{"formula": "Si–N bond cleavage by F⁻ in the silicon nitride cluster model Si(OH)3-NHSiH3 in aqueous solution", "case": "1 M etchant, 2 more waters treated explicitly, associative channel", "xc": "ωB97M-V/SMD//B3LYP-D4", "remark": "this method missed its lab check; in ωB97M-V/SMD it lies below a neighboring minimum, so is no barrier from that side", "Gibbs free energy of TS3 (H transfer) relative to the separated reactants at 25 °C [kJ mol⁻¹]": 47.1, "ΔG(TS4) vs. separated reactants (Si–N cleavage, 25 °C) [kJ mol⁻¹]": 33.1}
{"formula": "Si–N bond cleavage in SiF3-N(CH3)2 (a cluster model of SiCN) by H3PO4 in aqueous solution", "case": "1 M etchant, 3 more waters treated explicitly, associative channel", "xc": "LC-ωPBE-D3(BJ)/SMD//B3LYP-D4", "remark": "this method missed its lab check; in ωB97M-V/SMD it lies below a neighboring minimum, so is no barrier from that side", "Gibbs free energy of TS3 (H transfer) relative to the separated reactants at 25 °C [kJ mol⁻¹]": -68.2}
{"formula": "F⁻-induced rupture of the Si–Si bond in the model SiGe cluster SiF3-Si(SiH3)2GeH3 in water", "case": "1 M etchant, 3 more waters treated explicitly, associative channel", "xc": "PBE0-D3(BJ)/SMD//B3LYP-D4", "remark": "this method missed its lab check; the vibrations don't confirm a saddle", "Gibbs energy of the third transition state relative to the separated reactants, Si-Si breaks, 25 °C [kJ mol⁻¹]": 25.8}
{"formula": "Ge–O bond cleavage in Ge(OGeH3)2(OH)-OGeH3 (a cluster model of GeO2) by HF in aqueous solution", "case": "1 M etchant, 3 more waters treated explicitly, associative channel", "xc": "ωB97M-V/SMD//B3LYP-D4", "remark": "this method missed its lab check", "free energy of the third transition state (Ge-O bond breaking) with respect to the isolated reactants at 25 °C [kJ mol⁻¹]": 27.1, "relative Gibbs energy of the post-reaction complex (25 °C, separated reactants as zero) [kJ mol⁻¹]": 22.3}
{"formula": "the aqueous cleavage of the Si-N bond of Si(NH2)2F-NHSiH3 (a cluster model of silicon nitride) by H2PO4⁻", "case": "3 further explicit waters, etchant at 1 mol/L, associative path", "xc": "LC-ωPBE-D3(BJ)/SMD//B3LYP-D4", "remark": "this method missed its lab check; no saddle was found, so a constrained structure stands in for it", "free energy of the third transition state (Si-N bond breaking) with respect to the isolated reactants at 25 °C [kJ mol⁻¹]": 17.4}
{"formula": "Ga–Sb bond cleavage in Ga(OH)2(H2O)-SbH2 (a cluster model of GaSb) by H3PO4 in aqueous solution", "case": "3 additional explicit water molecules, 1 M etchant, pathway in which the metal first binds the incoming group", "xc": "PBE0-D3(BJ)/SMD//B3LYP-D4", "remark": "this method missed its lab check; in ωB97M-V/SMD it lies below a neighboring minimum, so is no barrier from that side; the vibrations don't confirm a saddle; includes the metal's uptake of water; the metal may hold too few waters", "free energy of the third transition state (Ga-Sb bond breaking) with respect to the isolated reactants at 25 °C [kJ mol⁻¹]": 21.7}
{"formula": "aqueous cleavage of the Si-O bond of SiF-O at a corner of the prism Si6O9, on the edge between its two triangles, whose other corners bear H (a cluster model of SiO2) by HF2⁻", "case": "1 M etchant, 3 more waters treated explicitly, associative channel", "xc": "r2SCAN-D4/SMD//B3LYP-D4", "remark": "this method missed its lab check; in ωB97M-V/SMD it lies below a neighboring minimum, so is no barrier from that side", "Gibbs free energy of TS3 (H transfer) relative to the separated reactants at 25 °C [kJ mol⁻¹]": -1.6}
{"formula": "the aqueous cleavage of the Si-C bond of Si(OH)3-CH2SiH3 (a cluster model of SiC or SiCO) by HF", "case": "6 further explicit waters, etchant at 1 mol/L, dissociative path", "xc": "ωB97M-V/C-PCM//B3LYP-D4", "remark": "this method missed its lab check; no saddle was found, so a constrained structure stands in for it", "TS3 free energy relative to infinitely separated reactants (Si–F bond-forming step with 2 H transfers, T = 25 °C) [kJ mol⁻¹]": 152.6}
{"formula": "aqueous-phase hydrolysis of the Si-O linkage by H3O⁺ in the SiF3-OSi(OH)3 cluster representing SiO2", "case": "1 M etchant, 2 more waters treated explicitly, associative channel", "xc": "LC-ωPBE-D3(BJ)/SMD//B3LYP-D4", "remark": "this method missed its lab check; in ωB97M-V/SMD it lies below a neighboring minimum, so is no barrier from that side; probably too high, as the hydronium must stay beside the bond", "Gibbs free energy of TS3 (H transfer) relative to the separated reactants at 25 °C [kJ mol⁻¹]": 54.3, "Gibbs free energy of the fourth transition state (H transfer) relative to the separated reactants at 25 °C [kJ mol⁻¹]": 59.6}
{"formula": "the aqueous cleavage of the Si-N bond of SiF3-NHSiH3 (a cluster model of silicon nitride) by acid hydrolysis with H3O⁺", "case": "3 further explicit waters, etchant at 1 mol/L, associative path", "xc": "r2SCAN-D4/SMD//B3LYP-D4", "remark": "this method missed its lab check; no saddle was found, so a constrained structure stands in for it", "free energy of the third transition state (Si-N bond breaking) with respect to the isolated reactants at 25 °C [kJ mol⁻¹]": 24.8}
{"formula": "wet-etch step in which aqueous F⁻ together with NH4⁺ breaks the Si-N bond of Si(CH2SiH3)(OH)2-NHSiH3 (cluster model for SiCN)", "case": "3 extra explicit H2O, [preassociated etchant] = 1 M, associative mechanism", "xc": "LC-ωPBE-D3(BJ)/SMD//B3LYP-D4", "remark": "this method missed its lab check; in ωB97M-V/SMD it lies below a neighboring minimum, so is no barrier from that side", "Gibbs free energy of TS3 (H transfer) relative to the separated reactants at 25 °C [kJ mol⁻¹]": 33.9, "ΔG(TS4) vs. separated reactants (Si–N cleavage, 25 °C) [kJ mol⁻¹]": 39.2}
{"formula": "ScCl2(H2O)-NHSc(OH)2(H2O) + H2O2(aq) Sc-N bond-cleavage step without O-O scission, on a cluster model of ScN", "case": "3 additional explicit water molecules, 1 M etchant, pathway in which the metal first binds the incoming group", "xc": "LC-ωPBE-D3(BJ)/SMD//B3LYP-D4", "remark": "this method missed its lab check; no saddle was found, so a constrained structure stands in for it; includes the metal's uptake of water; the metal may hold too few waters; forms with a further bridge, which can be much lower, were left out", "free energy of the third transition state (Sc-N bond breaking) with respect to the isolated reactants at 25 °C [kJ mol⁻¹]": -39.9}